reactant complex of the gas-phase reaction RuCp2 + C6H5OH → Ru(OC6H5)Cp + CpH, singlet; second reactant: a molecular model of a phenolic hydroxyl; surface modeled: an oxidised carbon mask, or a resist / ωB97X-D3(BJ) / H-C distance (bond that the reaction forms): 2.54 Å / H-C Mayer bond order (bond that the reaction forms): 0.00
gaseous GaMe2(NEtMe), name: (ethylmethylamido)dimethylgallium / binary-encounter-Bethe (BEB) theory on Hartree-Fock orbitals with an ωB97M-V threshold (remark: not checked against measurements) / peak total electron-impact ionization cross section: 19.4 Å² / electron energy at the peak of the ionization cross section: 75 eV
reaction Ti(N(CH3)2)2Cl2* → Ti(N(CH3)2)2Cl* + Cl* on Al-terminated Al3Ti(110) / rev-vdW-DF2 / Ti-Cl distance in the transition state (breaking bond): 3.40 Å / magnitude of the transition state's imaginary frequency (rigid slab): 81 cm-1 / net Bader charge on the adsorbate in the transition state: -1.90 e / zero-point correction to the forward barrier: -0.03 eV
HBr-mediated Ga–Sb bond scission in the GaSb model cluster GaCl2(H2O)-SbH2 in water, microsolvated by 3 additional H2O, c(preassociated etchant) = 1 mol/L, entering ligand first adds to the metal center / ωB97M-V/SMD//B3LYP-D4 (remark: this method missed its lab check; a structure keeps a stray imaginary mode; includes the metal's uptake of water; the metal may hold too few waters) / electronic energy of the reactant complex relative to the separated reactants: -48.2 kJ/mol
an isolated pair of neutral Ne and Cl atoms, lowest electronic state found, head-on collision, by centre-of-mass energy / scalar-relativistic CCSD(T) (remark: not checked against measurements) / distance of closest approach (at 3000 eV): 0.2251 Å
gaseous BiF⁻, doublet, anion of: bismuth monofluoride / ωB97X-D3(BJ) / zero-point energy: 0.027 eV / harmonic wavenumber: 443 cm-1
one In atom on a freestanding ML h-BN membrane with a single B-site vacancy (V_B), where the atom settles on the sheet / r2SCAN+rVV10 (remark: this method missed its lab check) / distance from the sheet's mid-plane: 1.23 Å
CO2 adsorbed on Ir(111) precovered with 3.9 CH per nm², 1.03 nm² cell / rev-vdW-DF2 (remark: this method missed its lab check on clean surfaces) / adsorption energy (negative if bound): -0.22 eV / change in adsorption energy from the clean surface (positive if weaker): -0.05 eV
the gas-phase dissociative ionization e⁻ + SiBr(NMe2)2 → SiBr(NMe2) + NMe2⁺ + 2 e⁻ / r2SCAN-D4//ωB97X-D3(BJ) (remark: not checked against measurements; a ground state's spin is unsure; the ion is taken intact, though it has a lower isomer) / thermochemical threshold energy at 0 K: 10.59 eV
amorphous In-Ga-Zn-O (In:Ga:Zn = 4:2:3), O atom (bonded to 3 In and 1 Zn; 3.21 Å from the defect) at an O vacancy (charge 0; the missing O was bonded to 3 In and 1 Zn; nearest metals In at 1.8 Å, Zn at 1.8 Å, In at 2.5 Å, In at 3.1 Å and Zn at 3.6 Å) / r2SCAN meta-GGA (remark: not checked against measurements; a learned potential made the glass; with the core hole its sign may differ) / initial-state O 1s binding-energy shift (relative to its element's mean in the defect-free film): -0.44 eV / initial-state O 1s binding-energy shift (relative to the same atom without the defect): -0.08 eV
one Rh atom adsorbed on (2×1)-O/Mo(110) with 1/2 ML O at 3-fold hollow sites / transition-state theory on r2SCAN+rVV10 (remark: this method missed its lab check on barriers; the adatom is metastable, as it's lower once it enters or rearranges the surface) / rate per path of hopping in the easiest direction (25 °C): 0.0025 s⁻¹ / rate per path of hopping in the easiest direction (100 °C): 2.6 s⁻¹ / rate per path of hopping in the easiest direction (250 °C): 7300 s⁻¹ / rate per path of hopping in the easiest direction (400 °C): 590000 s⁻¹
OH-terminated α-cristobalite SiO2(101) bearing 4.9 single Si–OH groups per square nanometer, F atom (bonded to Zr; one of 4 alike) of intact adsorbed ZrF4, at a coverage of 0.61/nm² / PBEsol ΔSCF on r2SCAN+rVV10 geometries (remark: its lab check passed, but had no case like this) / core-level F 1s binding energy (from the vacuum level of the adsorbate-free surface, calibrated to one measured line): 690.93 eV
CHCCCH adsorbed on Ru(10-15) / detailed balance with unit sticking on rev-vdW-DF2 (remark: this method missed its lab check on binding energies) / log10 of the desorption rate constant in s⁻¹ (200 °C): -34.7 / log10 of the desorption rate constant in s⁻¹ (300 °C): -25.5 / log10 of the desorption rate constant in s⁻¹ (400 °C): -19.1
normal Si-Si linkage near the interface of Si-lattice-matched strained Si0.5Ge0.5(001) with SiO2, 1.6 Å into the Si0.5Ge0.5 from interface 1, at a site bonded to 1 Ge + 1 O + 2 Si, Fermi level at the VBM of Si0.5Ge0.5 / r2SCAN meta-GGA (remark: one site in one model; not checked against measurements) / formation energy from the neutral site as built (charge +1): 1.56 eV / formation energy from the neutral site as built (charge 0): 0.00 eV
aqueous cleavage of the Sn-O bond of Sn(OH)3-OGa(OH)2(H2O) (a cluster model of an oxide of In, Ga, Zn or Sn, such as IGZO or ITO) by OH⁻, with 3 extra water molecules treated explicitly, 1 mol L⁻¹ etchant, via hydrolysis / LC-ωPBE-D3(BJ)/SMD//B3LYP-D4 (remark: this method missed its lab check; the metal has fewer neighbors than in many solids, so may react far more easily than its film; the metal may hold too few waters; ωB97M-V's barriers on metals are below measured ones; forms with a further bridge, which can be much lower, were left out) / Gibbs energy barrier at 25 °C (largest rise from the reactants or any minimum reached first): 46.1 kJ/mol / log10 of the Eyring rate per bond in s⁻¹ (25 °C, 1 mol/L of etchant): 4.7
amorphous indium zinc oxide with an atomic In:Zn ratio of 1:1, O atom (bonded to 2 In and 2 Zn; 3.06 Å from the defect) at an O vacancy (charge 0; the missing O was bonded to 3 In; nearest metals In at 1.8 Å, In at 1.9 Å, In at 2.7 Å, Zn at 3.0 Å and Zn at 3.3 Å) / r2SCAN meta-GGA (remark: such values missed their lab check; a learned potential made the glass) / quadrupole coupling C_Q of ¹⁷O: 2.98 MHz / field-gradient asymmetry η: 0.69
interstitial oxygen in low-density amorphous InGaZnO4 (4.75 g/cm³), peroxo site, q = 0 geometry: d(O–Zn) = 1.92 Å, d(O–In) = 2.20 Å, d(O′–In) = 2.14 and 2.31 Å, E_F = E_C, vs. ½O2 / r2SCAN meta-GGA (remark: a learned potential made the glass; not checked against measurements, and a related check on crystals missed; one site in one model; includes a lasting rearrangement of the glass) / formation energy (charge 0): 0.57 eV
SiH2 adsorbed on Ni/Si-terminated NiSi(111) / rev-vdW-DF2 (remark: this method missed its lab check) / formation energy (against SiH4(g) and H2(g)): -0.71 eV
the fourth transition state in the aqueous cleavage of the Si-Si bond of Si(OH)3-SiH2OH (a cluster model of silicon) by water, 3 further explicit waters, in pure water, associative path; at this point: 3 H transfers / ωB97M-V/SMD//B3LYP-D4 / intrinsic atomic orbital charge on the central Si: 1.92 e / intrinsic atomic orbital charge on the leaving Si: 0.35 e
normal Si–Si bond in the vicinity of the Si(001)-SiO2 interface (model no. 3), 1.6 Å into the Si from interface 1, total charge 0, reaction: Si-Si + H2 → Si-H + H-Si / r2SCAN+rVV10 + transition-state theory with a kT/h prefactor (remark: one path at one site in one model; the reactants have a lower arrangement; not checked against measurements) / log10 of the zero-point-corrected forward rate per second (at 125 °C): -5.8 / log10 of the zero-point-corrected forward rate per second (at 400 °C): 2.1
TiSi2 in No. 70, structure type C54, axis convention c > a > b, shear plane (001), shear direction [100], other σ_ij = 0 / r2SCAN meta-GGA / distance between the Si-Si neighbours that the load stretches most (at 17.5% shear strain): 2.652 Å / distance between the Si-Si neighbours that the load stretches most (at 21% shear strain): 2.714 Å / distance between the Si-Si neighbours that the load stretches most (at 24.5% shear strain): 2.792 Å / distance between the Si-Si neighbours that the load stretches most (at 26.2% shear strain): 2.835 Å / distance between the Si-Si neighbours that the load stretches most (at 28% shear strain): 2.878 Å
rearranged CHFBrI⁺ → CHBrI + F⁺ (gas phase) / ωB97M-V//ωB97X-D3(BJ) (remark: not checked against measurements) / dissociation energy at 0 K: 12.31 eV
ZrNi2Al5 in No. 139 / DFT (PBEsol) (remark: not checked against measurements) / ballistic conductance per area (across the (001) plane): 0.302 ×10¹⁵ S/m² / ballistic conductance per area (across the (100) plane): 0.511 ×10¹⁵ S/m² / ballistic conductance per area (across the (110) plane): 0.520 ×10¹⁵ S/m² / ballistic conductance per area (across the (101) plane): 0.498 ×10¹⁵ S/m² / ballistic conductance per area (across the (111) plane): 0.513 ×10¹⁵ S/m² / ballistic conductance per area (mean over all planes): 0.448 ×10¹⁵ S/m²
clean (111) facet of Cu, reaction HfCpCl3 → Hf(C5H5)Cl2* + Cl* (HfCpCl3 = trichloro(cyclopentadienyl)hafnium) at a full inhibitor layer of butanethiol (bound by BuSH → C4H9S* + ½ H2; 6.1 per nm²), surface cell area 1.48 nm² / rev-vdW-DF2//r2SCAN+rVV10 (remark: not checked against measurements; a surface atom is drawn up, over an unknown barrier; from a constrained structure, not a true saddle; its electronic state is in doubt) / transition-state energy (relative to the separated reactants): 3.36 eV / activation barrier (from the adsorbed state): 3.71 eV / shift of the transition-state energy by the inhibitor (inhibited less uninhibited surface, each at its best site): 3.93 eV
wurtzite Al0.75Sc0.25N with Mg on 2.08% of the cation sites and Hf on 2.08% of the cation sites, stress-free, one quasi-random Al34Sc12HfMgN48 cell, single domain / HSE06 hybrid DFT (remark: not checked against measurements) / elastic constant C11: 325 GPa / elastic constant C12: 146 GPa / elastic constant C13: 130 GPa / elastic constant C33: 239 GPa / elastic constant C44: 105 GPa
Ge (Fd-3m) doped with 0.463 at.% substitutional As (2.0×10²⁰ cm⁻³), neutral dopants in a periodic supercell, undoped r2SCAN lattice parameters, without SOC, CBM taken at L / TASK on r2SCAN geometries (remark: the same calculation in HSE06 missed its lab check; the sampled k-points may miss some valleys) / rise of the absorption edge (undoped host with as many electrons in jellium): 0.296 eV / optical effective mass (undoped host with as many electrons in jellium): 0.140 m_e / unscreened plasma energy (undoped host with as many electrons in jellium): 1.41 eV
β-Si3N4(0001) covered with NH2 (6.0 nm⁻²) and NH (6.0 nm⁻²), band of the umbrella of CH3 bonded to Si (2 modes per cell) at the reacting site after the step N-H* + SiMe2(NMe2)2 → N-SiMe2(NMe2)* + HNMe2, 1.5 nm² surface cell / r2SCAN+rVV10 (remark: not checked against measurements; the product may have lower forms) / infrared intensity (per cell, field normal to the surface): 3.3 km/mol
pair of neutral Xe and Tl atoms in vacuum, lowest electronic state found, unrestricted calculation / scalar-relativistic r2SCAN / expectation value of S² (2.6 Å apart): 0.75 / expectation value of S² (2.8 Å apart): 0.75 / expectation value of S² (3 Å apart): 0.75 / expectation value of S² (3.25 Å apart): 0.75 / expectation value of S² (3.5 Å apart): 0.75
fluorinated β-Ga2O3(010), with 11.6 F per nm², reaction Ga* + F* + Ga(NMe2)3(g) → Ga(NMe2)* + GaF(NMe2)2(g) at a top Ga atom (originally bonded to 3 F and 2 O), 1.37 nm² cell / RPBE//r2SCAN+rVV10 (remark: not checked against measurements; the surface is metastable, as it has a lower form) / reaction energy of the ligand's uptake: -0.89 eV
cubic GaP, Na dopant on a Ga site / DD-RSH-CAM / distance from the Na atom to its nearest neighbour, P (charge 0): 2.57 Å / displacement of the Na atom from the lattice site (charge 0): 0.42 Å / distance from the Na atom to its nearest neighbour, P (charge -1): 2.52 Å / displacement of the Na atom from the lattice site (charge -1): 0.38 Å / distance from the Na atom to its nearest neighbour, P (charge -2): 2.47 Å / displacement of the Na atom from the lattice site (charge -2): 0.07 Å
clean monoclinic HfO2(001) slab, surface Hf atom (bonded to 4 O, and to F of the adsorbate; 0.8 Å below the adsorbate-free surface's top heavy atom) beside reacted HF (split into F (on Hf) and H (on O)), at a coverage of 0.95/nm² / r2SCAN ΔSCF on r2SCAN+rVV10 geometries (remark: its lab check passed, but had no case like this; the surface is metastable, as it has a lower form; other products may be lower; less sure for a transition metal in a compound) / core-level Hf 4f7/2 binding-energy shift (relative to the substrate's own line): 0.00 eV / initial-state part of the Hf 4f7/2 shift (relative to the substrate's own line): -0.42 eV / final-state (screening) part of the Hf 4f7/2 shift (relative to the substrate's own line): 0.42 eV
non-crystalline Al2O3 with 7.2 surface OH groups per square nanometer, reaction O-H* + Ru(tmm)(CO)3 → O-Ru(CO)3(tmm·H)* (Ru(tmm)(CO)3 = tricarbonyl(trimethylenemethane)ruthenium) at a full inhibitor layer of butylphosphonic acid (bound by BuPO3H2 + OH* → PC4H10O3* + H2O; 5.4 per nm²), less one molecule per cell,, surface cell area 1.11 nm² / HSE06-D3(BJ)//r2SCAN+rVV10 (remark: not checked against measurements; from a constrained structure, not a true saddle; one patch of a glass that a learned potential made; the reference layer relaxed to a lower form; the slab has a lower form) / transition-state energy (relative to the separated reactants): 6.80 eV / activation barrier (from the adsorbed state): 7.37 eV / shift of the transition-state energy by the inhibitor (inhibited less uninhibited surface, each at its best site): 6.14 eV